Computed values

1. PtSeTe in P-3m1, neutral Te(Se) defect, 24-atom cell: r2SCAN+D3(BJ) average nearest-neighbor outward relaxation at the defect site 0.044 Å, max. displacement of host atoms 0.131 Å
2. ordered Zr0.375Ti0.625N in R-3m: PBEsol E_f -1.9 eV/atom